Simulation summary

Q: What does PBE+D3(BJ) give for ZrSnS3Se (space group P3m1)?
A: The cell volume per atom is 23 A^3/atom.